Calculated properties

FeCoSi (P6₃/mmc, No. 194); PBEsol; lowest ω_opt(Γ) (< 0 if imaginary) -95.56 cm⁻¹
Ga₄In₄P₅As₃ (Pmm2, No. 25); PET-OMat-S (machine-learned potential); lowest ω_opt(Γ) (< 0 if imaginary) 43.32 cm⁻¹
In₃Al₃N₅Sb (P3m1, No. 156); PET-MAD-S 1.6 (machine-learned potential); lowest ω_opt(Γ) (< 0 if imaginary) 21.91 cm⁻¹
CaGeTe₂ (P4/mmm, No. 123); PBEsol; lowest ω_opt(Γ) (< 0 if imaginary) -99.11 cm⁻¹
Pb₅CdSe₆ (C2/m, No. 12); PET-OMat-S (machine-learned potential); lowest ω_opt(Γ) (< 0 if imaginary) 26.70 cm⁻¹
HfNiSi₃ (Cmmm, No. 65); PBEsol; lowest ω_opt(Γ) (< 0 if imaginary) 62.61 cm⁻¹
TiV3Sn2Ge2 (P3m1); PET-OMat-S (machine-learned potential); lowest ω_opt(Γ) (< 0 if imaginary) 86.30 cm⁻¹
NbCo₆Ti₅ (Cmmm, No. 65); SevenNet-l3i5 (machine-learned potential); lowest ω_opt(Γ) (< 0 if imaginary) -42.27 cm⁻¹
BaNbP₂O₈ (P3̄m1, No. 164); SevenNet-0 (machine-learned potential); lowest ω_opt(Γ) (< 0 if imaginary) -42.28 cm⁻¹
MnC18N5H16O4 (P-1), +1.5% uniaxial strain along [001]; r2SCAN+rVV10; lowest ω_opt(Γ) (< 0 if imaginary) 42.14 cm⁻¹
Ni₈Al (I4/mmm, No. 139); PET-OMat-S (machine-learned potential); lowest ω_opt(Γ) (< 0 if imaginary) 180.3 cm⁻¹
Pd2In (C2/m); PBEsol; lowest ω_opt(Γ) (< 0 if imaginary) 91.99 cm⁻¹
Zn₂As₂O₇ (P1̄, No. 2); PBEsol; lowest ω_opt(Γ) (< 0 if imaginary) 41.79 cm⁻¹; E_onset (α = 10 μm⁻¹) 3.724 eV; optical reflectance for 589 nm light 13.48 %; index of refraction at 589 nm 2.160; k at 589 nm 0.003; index of refraction at 193 nm 2.083
Cs₂NaFeBr₆ (Fm3̄m, No. 225); PBEsol (remark: not the ground state); lowest ω_opt(Γ) (< 0 if imaginary) 19.71 cm⁻¹
Ba₂InTe₄ (P2₁/m, No. 11); PET-OMAD-S (machine-learned potential); lowest ω_opt(Γ) (< 0 if imaginary) 31.56 cm⁻¹
Hf₂GeSi₂ (P4/mbm, No. 127); PET-OMat-S (machine-learned potential); lowest ω_opt(Γ) (< 0 if imaginary) -76.80 cm⁻¹
MnPdNiGa (I-4m2); PET-OMat-S (machine-learned potential); lowest ω_opt(Γ) (< 0 if imaginary) 115.0 cm⁻¹
C₂H₆Br₂SSe (P2₁/c, No. 14), under 0.5 GPa; r2SCAN+D3(BJ); lowest ω_opt(Γ) (< 0 if imaginary) 16.54 cm⁻¹
Al₃PAs₂ (I4̄m2, No. 119); GFN1-xTB (tight binding); lowest ω_opt(Γ) (< 0 if imaginary) 62.66 cm⁻¹
Fr₃RbAu₄ (Pmmm, No. 47); PBEsol; lowest ω_opt(Γ) (< 0 if imaginary) 11.69 cm⁻¹
Lu3NbO7 (Pnma); MACE-MPA-0 (machine-learned potential); lowest ω_opt(Γ) (< 0 if imaginary) 42.89 cm⁻¹
In₂Ga₂S₅Se (C2, No. 5); PBEsol; lowest ω_opt(Γ) (< 0 if imaginary) 56.86 cm⁻¹
InGa₂AlSb₄ (P4̄2m, No. 111); SOGGA11; lowest ω_opt(Γ) (< 0 if imaginary) -44.64 cm⁻¹
SiHBr₃ (P6₃, No. 173), under 2 GPa; HSE06+D3; lowest ω_opt(Γ) (< 0 if imaginary) 43.36 cm⁻¹
RuBi2 (Pnnm); PET-OMat-S (machine-learned potential); lowest ω_opt(Γ) (< 0 if imaginary) 58.59 cm⁻¹
NaBaTiBiO₆ (F4̄3m, No. 216); PBEsol; lowest ω_opt(Γ) (< 0 if imaginary) -102.0 cm⁻¹
C₆H₆Ga₂F₂O₄ (P1̄, No. 2); rVV10; lowest ω_opt(Γ) (< 0 if imaginary) 66.69 cm⁻¹
Sr₂BaPBi (P4/mmm, No. 123); PET-MAD-S 1.6 (machine-learned potential); lowest ω_opt(Γ) (< 0 if imaginary) -52.01 cm⁻¹
YWO₄ (Cmmm, No. 65); SevenNet-l3i5 (machine-learned potential); lowest ω_opt(Γ) (< 0 if imaginary) 83.36 cm⁻¹
Cu₄In₃Sb (Cmmm, No. 65); PET-OMat-S (machine-learned potential); lowest ω_opt(Γ) (< 0 if imaginary) -40.74 cm⁻¹
Ag₂ZnSnS₃Te (Cm, No. 8); MACE-MPA-0 (machine-learned potential); lowest ω_opt(Γ) (< 0 if imaginary) 40.29 cm⁻¹
Ta₄Al₂₃ (P6₃/mmc, No. 194), using the V₄Al₂₃ cell parameters; r2SCAN; lowest ω_opt(Γ) (< 0 if imaginary) 63.96 cm⁻¹